{"compound": "polar orthorhombic HfO2", "space_group": "Pca21, orthorhombic", "system": "Al in an interstitial position", "method": "HSE06", "distance from the Al atom to its nearest neighbour, O (charge -3) [Å]": 1.84}